[PBE] tetragonal HfZrC2 (hafnium zirconium carbide) (space group P4/mmm), (110)-oriented surface, thickness t = 9.3 Å: electronic density of states near the Fermi level (within about 0.2 eV) = 0.139 states/eV per atom
[PBEsol] beta-tin (space group I4_1/amd): electronic density of states near the Fermi level (within about 0.2 eV) = 0.501 states/eV per atom, ⟨v_F⟩ = 12.38 10⁵ m/s
[PBE] FeNiTe2 (space group P-3m1), (11-20) surface, 7.8 Å film (remark: doubtful): electronic density of states near the Fermi level (within about 0.2 eV) = 0.852 states/eV per atom
[PBE] zinc-blende SnGe (remark: doubtful): electronic density of states near the Fermi level (within about 0.2 eV) = 0.054 states/eV per atom
[PBE] Ni2CuSn (space group Ama2): electronic density of states near the Fermi level (within about 0.2 eV) = 0.615 states/eV per atom
[LDA] orthorhombic VCrAs2 (vanadium chromium arsenide) (space group Pmc2_1): electronic density of states near the Fermi level (within about 0.2 eV) = 0.777 states/eV per atom
[LDA] Mg3Sn intermetallic, (0001) film, ≈10 Å thick, Mg → Cd substitution at the outermost Mg sites: electronic density of states near the Fermi level (within about 0.2 eV) = 0.386 states/eV per atom
[LDA (VWN)] Ti2NbN3 (space group I4/mmm), (001) surface, 19.2 Å film: electronic density of states near the Fermi level (within about 0.2 eV) = 0.429 states/eV per atom